HSE06 on r²SCAN geometries predicts that an O atom (neighbours Ga at 1.86 Å (which has 3 O), Ga at 1.88 Å (4 O), In at 2.24 Å (6 O); 3.08 Å from the defect) at an O vacancy (charge +1; the missing O was bonded to 1 Ga and 2 Zn; nearest metals Ga at 1.9 Å, Zn at 2.3 Å, Zn at 2.3 Å, Zn at 3.1 Å and In at 3.7 Å) in InGaZnO4 in a low-density amorphous state at 5.24 g/cm³ (remark: not checked against measurements; a learned potential made the glass; this form is never the stable one in HSE06) has a ¹⁷O isotropic hfcc of -88.0 MHz, a ¹⁷O HFC tensor principal value of least magnitude of -79.0 MHz, an oxygen-17 principal hyperfine parameter A of intermediate magnitude of -80.0 MHz and a ¹⁷O hyperfine principal value (largest in magnitude) of -106 MHz.
r²SCAN + spin-orbit coupling + Boltzmann transport with a constant mean free path predicts that the lanthanum osmium boride LaOs4B4 (space group P42/n) (after r2SCAN structural relaxation) (remark: the same calculation in r2SCAN missed its lab check) has a n_H(295 K) from the magnitude of the mean Hall coefficient of 2.73 ×10²² cm⁻³ and a Hall mobility at 295 K normalized to a 1 nm mean free path of 0.938 cm2/V·s.